Computed values

We ran r²SCAN on Rh7Yb4As6 (Im-3m, No. 229) and found that its Yb 5d PDOS per atom integrated over occupied states is 2.0, its Yb 4f PDOS per atom integrated over occupied states is 13.6, its Yb 4f-band center vs. EF (occupied states) is -0.59 eV, its Rh 4d PDOS per atom integrated over occupied states is 8.3, its Rh 4d-band center vs. EF (occupied states) is -2.84 eV and its As 4s PDOS per atom integrated over occupied states is 1.4.
We ran r²SCAN+rVV10 on La3P (Pnma) and found that its La 5d PDOS per atom integrated over occupied states is 2.3, its La 5d-band center vs. EF (occupied states) is -1.40 eV, its La 4f PDOS per atom integrated over occupied states is 0.1, its La 4f-band center vs. EF (occupied states) is -1.24 eV, its P 3p PDOS per atom integrated over occupied states is 3.7 and its P 3p-band center vs. EF (occupied states) is -2.86 eV.
We ran r²SCAN on CaBi3O(PO4)3 (P21/m) and found that its Bi 6s PDOS per atom integrated over occupied states is 1.8, its normalized first moment of the occupied Bi 6s projected density of states about the VBM is -8.65 eV, its Bi 6p PDOS per atom integrated over occupied states is 1.2, its normalized first moment of the occupied Bi 6p projected density of states about the VBM is -4.99 eV, its P 3p PDOS per atom integrated over occupied states is 1.1 and its normalized first moment of the occupied P 3p projected density of states about the VBM is -5.85 eV.
When Ga3Ru4Ge (Pmmm, No. 47) is calculated with r²SCAN, the Ge 4s PDOS per atom integrated over occupied states is 1.2, the Ge 4s-band center vs. EF (occupied states) is -9.84 eV, the Ge 4p PDOS per atom integrated over occupied states is 2.5 and the Ge 4p-band center vs. EF (occupied states) is -4.52 eV.
We ran r²SCAN+rVV10 on InPbLiBr4 (P21/m, No. 11) and found that its Pb 6s PDOS per atom integrated over occupied states is 2.0, its normalized first moment of the occupied Pb 6s projected density of states about the VBM is -6.97 eV, its Pb 6p PDOS per atom integrated over occupied states is 1.3, its In 5s PDOS per atom integrated over occupied states is 1.9, its normalized first moment of the occupied In 5s projected density of states about the VBM is -2.11 eV and its In 5p PDOS per atom integrated over occupied states is 0.8.
We ran r²SCAN+U on V3ZnO7 (Pnma, No. 62) and found that its Zn 3d PDOS per atom integrated over occupied states is 9.9, its normalized first moment of the occupied Zn 3d projected density of states about the VBM is -5.92 eV, its V 3d PDOS per atom integrated over occupied states is 3.0, its normalized first moment of the occupied V 3d projected density of states about the VBM is -3.52 eV, its O 2p PDOS per atom integrated over occupied states is 4.9 and its normalized first moment of the occupied O 2p projected density of states about the VBM is -4.12 eV.
We ran r²SCAN on AgZnSe2O8 (C2/m, No. 12) and found that its O 2p PDOS per atom integrated over occupied states is 4.9 and its normalized first moment of the occupied O 2p projected density of states about the VBM is -3.10 eV.
When Al15ZrTb4 (R-3m, No. 166) is calculated with r²SCAN, the Tb 5d PDOS per atom integrated over occupied states is 2.8, the Tb 5d-band center vs. EF (occupied states) is -2.59 eV, the Zr 4d PDOS per atom integrated over occupied states is 3.4, the Zr 4d-band center vs. EF (occupied states) is -2.41 eV, the Al 3p PDOS per atom integrated over occupied states is 2.0 and the Al 3p-band center vs. EF (occupied states) is -3.43 eV.
When SnLaSr (P63/mmc, No. 194) is calculated with r²SCAN, the La 5d PDOS per atom integrated over occupied states is 2.5, the La 5d-band center vs. EF (occupied states) is -1.75 eV, the La 4f PDOS per atom integrated over occupied states is 0.1, the La 4f-band center vs. EF (occupied states) is -1.34 eV, the Sn 5s PDOS per atom integrated over occupied states is 1.5 and the Sn 5s-band center vs. EF (occupied states) is -7.31 eV.
We ran r²SCAN on CrAl3S6 (R3, No. 146) and found that its Al 3p PDOS per atom integrated over occupied states is 1.7, its Cr 3d PDOS per atom integrated over occupied states is 4.7, its normalized first moment of the occupied Cr 3d projected density of states about the VBM is -1.77 eV, its S 3p PDOS per atom integrated over occupied states is 4.7 and its normalized first moment of the occupied S 3p projected density of states about the VBM is -2.61 eV.
We ran r²SCAN+rVV10 on Sn2InTl2Cl7 (Imm2, No. 44) and found that its Tl 6s PDOS per atom integrated over occupied states is 1.9, its normalized first moment of the occupied Tl 6s projected density of states about the VBM is -4.09 eV, its Tl 6p PDOS per atom integrated over occupied states is 0.8, its In 5s PDOS per atom integrated over occupied states is 2.0, its normalized first moment of the occupied In 5s projected density of states about the VBM is -2.48 eV and its In 5p PDOS per atom integrated over occupied states is 0.6.
When Ir2RhYB2 (Cmmm, No. 65) is calculated with r²SCAN, the Y 4d PDOS per atom integrated over occupied states is 2.0, the Y 4d-band center vs. EF (occupied states) is -3.15 eV, the Rh 4d PDOS per atom integrated over occupied states is 8.2, the Rh 4d-band center vs. EF (occupied states) is -3.32 eV, the Ir 5d PDOS per atom integrated over occupied states is 7.8 and the Ir 5d-band center vs. EF (occupied states) is -3.71 eV.